PBEsol+DMFT gives Au6PdSn (space group No. 139) a largest paramagnetic-state d-shell local moment at long times of 0.011 μ_B, a maximum short-time (τ = 0) d-shell moment of 0.647 μ_B and a mass enhancement m*/m of 1.003.
PBEsol+DMFT predicts that Br2I4NbRb2 (space group No. 12) (uniaxial [100] strain of +1.5%) has a largest paramagnetic-state d-shell local moment at long times of 0.976 μ_B and a maximum short-time (τ = 0) d-shell moment of 1.720 μ_B.
PBEsol+DMFT gives HfNbSi2TaW (space group No. 8) a largest paramagnetic-state d-shell local moment at long times of 0.036 μ_B, a maximum short-time (τ = 0) d-shell moment of 1.724 μ_B and a mass enhancement m*/m of 1.027.
PBEsol+DMFT gives Ge3Ir4V (space group No. 139) a largest paramagnetic-state d-shell local moment at long times of 1.392 μ_B, a maximum short-time (τ = 0) d-shell moment of 2.188 μ_B and a mass enhancement m*/m of 2.447.
PBEsol+DMFT predicts that IrNiSi (space group No. 129) has a largest paramagnetic-state d-shell local moment at long times of 0.088 μ_B, a maximum short-time (τ = 0) d-shell moment of 0.985 μ_B and a mass enhancement m*/m of 1.149.
PBEsol+DMFT gives Mo3S7TeV (space group No. 156) a largest paramagnetic-state d-shell local moment at long times of 0.495 μ_B, a maximum short-time (τ = 0) d-shell moment of 1.827 μ_B and a mass enhancement m*/m of 1.432.
PBEsol+DMFT predicts that MnSnPb (space group Ima2) has a largest paramagnetic-state d-shell local moment at long times of 2.835 μ_B and a maximum short-time (τ = 0) d-shell moment of 3.165 μ_B.
PBEsol+DMFT gives VPtSe3Te (space group Cm) (+3% biaxial strain in the (100) plane, other dimensions held) a largest paramagnetic-state d-shell local moment at long times of 1.310 μ_B and a maximum short-time (τ = 0) d-shell moment of 2.082 μ_B.
PBEsol+DMFT predicts that RuPtPdCu (space group F-43m) (on the lattice of FePtPdCu) has a largest paramagnetic-state d-shell local moment at long times of 1.059 μ_B, a maximum short-time (τ = 0) d-shell moment of 1.826 μ_B and a mass enhancement m*/m of 1.931.
PBEsol+DMFT gives Co4Ga2MgTa (space group No. 123) (uniaxial [110] strain of +2.25%) a largest paramagnetic-state d-shell local moment at long times of 0.281 μ_B, a maximum short-time (τ = 0) d-shell moment of 1.399 μ_B and a mass enhancement m*/m of 1.567.
PBEsol+DMFT gives NbS (space group No. 187) (uniaxial [1-100] strain of -0.75%) a largest paramagnetic-state d-shell local moment at long times of 0.116 μ_B, a maximum short-time (τ = 0) d-shell moment of 1.718 μ_B and a mass enhancement m*/m of 1.116.
PBEsol+DMFT gives ZrAlFe3Co (space group R3m) (remark: not the ground state) a largest paramagnetic-state d-shell local moment at long times of 0.951 μ_B, a maximum short-time (τ = 0) d-shell moment of 1.981 μ_B and a mass enhancement m*/m of 2.175.